Calculations on ScRh₃ (Pm-3m) ((001) top surface, current along [100], single crystal with fully diffuse surfaces) with r²SCAN + a Boltzmann size-effect model (remark: not checked against measurements; its bulk resistivity comes from a calculation that missed its lab check) yield a thin-film resistivity at 295 K (5 nm thick) of 22.9 μΩ cm, a thin-film resistivity at 295 K (10 nm thick) of 18.5 μΩ cm and a thin-film resistivity at 295 K (20 nm thick) of 16.2 μΩ cm.
With r²SCAN + a Boltzmann size-effect model, we obtain for B19 WIr ((100) top surface, current in that plane and perpendicular to [010], single crystal with fully diffuse surfaces) (remark: not checked against measurements; its bulk resistivity comes from a calculation that missed its lab check) a thin-film resistivity at 295 K (5 nm thick) of 20.4 μΩ cm, a thin-film resistivity at 295 K (10 nm thick) of 16.0 μΩ cm and a thin-film resistivity at 295 K (20 nm thick) of 13.7 μΩ cm.
With r²SCAN + a Boltzmann size-effect model, we obtain for LuNi₂Si₂ (I4/mmm) ((111) top surface, current along [1-10], single crystal with fully diffuse surfaces) (remark: not checked against measurements; its bulk resistivity comes from a calculation that missed its lab check) a thin-film resistivity at 295 K (5 nm thick) of 30.0 μΩ cm, a thin-film resistivity at 295 K (10 nm thick) of 25.4 μΩ cm and a thin-film resistivity at 295 K (20 nm thick) of 22.9 μΩ cm.
With r²SCAN + a Boltzmann size-effect model, we obtain for ZrGa2-type Al₂Ti ((011) top surface, current along [100], single crystal with fully diffuse surfaces, with the a axis shorter than b) (remark: not checked against measurements; its bulk resistivity comes from a calculation that missed its lab check) a thin-film resistivity at 295 K (5 nm thick) of 22.6 μΩ cm, a thin-film resistivity at 295 K (10 nm thick) of 17.3 μΩ cm and a thin-film resistivity at 295 K (20 nm thick) of 14.6 μΩ cm.
With r²SCAN + a Boltzmann size-effect model, we obtain for CrB-type HfAl ((011) top surface, current in that plane and perpendicular to [100], single crystal with fully diffuse surfaces) (remark: not checked against measurements; its bulk resistivity comes from a calculation that missed its lab check) a thin-film resistivity at 295 K (5 nm thick) of 61.4 μΩ cm, a thin-film resistivity at 295 K (10 nm thick) of 52.2 μΩ cm and a thin-film resistivity at 295 K (20 nm thick) of 47.4 μΩ cm.
Calculations on cuprostibite (Cu₂Sb) ((111) top surface, current in that plane and perpendicular to [1-10], single crystal with fully diffuse surfaces) with r²SCAN + a Boltzmann size-effect model (remark: not checked against measurements; its bulk resistivity comes from a calculation that missed its lab check) yield a thin-film resistivity at 295 K (5 nm thick) of 22.5 μΩ cm, a thin-film resistivity at 295 K (10 nm thick) of 17.1 μΩ cm and a thin-film resistivity at 295 K (20 nm thick) of 14.0 μΩ cm.
Calculations on fluorite-type PtIn₂ ((111) top surface, current along [10-1], single crystal with fully diffuse surfaces) with r²SCAN + a Boltzmann size-effect model (remark: not checked against measurements; its bulk resistivity comes from a calculation that missed its lab check) yield a thin-film resistivity at 295 K (5 nm thick) of 15.8 μΩ cm, a thin-film resistivity at 295 K (10 nm thick) of 10.7 μΩ cm and a thin-film resistivity at 295 K (20 nm thick) of 8.06 μΩ cm.
Calculations on Li₂AgAl (F-43m) (averaged over orientations, single crystal with fully diffuse surfaces) with PBEsol + a Boltzmann size-effect model (remark: not checked against measurements; its bulk resistivity comes from a calculation that missed its lab check) yield a thin-film resistivity at 295 K (5 nm thick) of 14.4 μΩ cm, a thin-film resistivity at 295 K (10 nm thick) of 10.5 μΩ cm, a thin-film resistivity at 295 K (20 nm thick) of 8.42 μΩ cm and a thin-film resistivity at 295 K (50 nm thick) of 7.13 μΩ cm.
Calculations on alpha-WSi₂ ((101) top surface, current along [010], single crystal with fully diffuse surfaces) with r²SCAN + a Boltzmann size-effect model (remark: not checked against measurements; its bulk resistivity comes from a calculation that missed its lab check) yield a thin-film resistivity at 295 K (5 nm thick) of 60.8 μΩ cm, a thin-film resistivity at 295 K (10 nm thick) of 39.3 μΩ cm and a thin-film resistivity at 295 K (20 nm thick) of 26.9 μΩ cm.
With PBEsol + a Boltzmann size-effect model, we obtain for NbRh (Pmma) ((001) top surface, current in that plane and perpendicular to [010], single crystal with fully diffuse surfaces) (remark: not checked against measurements; its bulk resistivity comes from a calculation that missed its lab check; the lattice has imaginary phonons at 295 K in one or more functionals) a thin-film resistivity at 295 K (5 nm thick) of 62.9 μΩ cm, a thin-film resistivity at 295 K (10 nm thick) of 55.8 μΩ cm and a thin-film resistivity at 295 K (20 nm thick) of 52.3 μΩ cm.
With r²SCAN + a Boltzmann size-effect model, we obtain for beta-WB ((101) top surface, current in that plane and perpendicular to [10-1], single crystal with fully diffuse surfaces) (remark: not checked against measurements; its bulk resistivity comes from a calculation that missed its lab check) a thin-film resistivity at 295 K (5 nm thick) of 20.0 μΩ cm, a thin-film resistivity at 295 K (10 nm thick) of 16.1 μΩ cm and a thin-film resistivity at 295 K (20 nm thick) of 14.1 μΩ cm.
Calculations on LuCd2 (P6/mmm) ((10-11) top surface, current in that plane and perpendicular to [-12-10], single crystal with fully diffuse surfaces) with PBEsol + a Boltzmann size-effect model (remark: not checked against measurements; its bulk resistivity comes from a calculation that missed its lab check; the phonons aren't converged; the lattice has imaginary phonons at 295 K in one or more functionals) yield a thin-film resistivity at 295 K (5 nm thick) of 30.8 μΩ cm, a thin-film resistivity at 295 K (10 nm thick) of 23.1 μΩ cm and a thin-film resistivity at 295 K (20 nm thick) of 19.3 μΩ cm.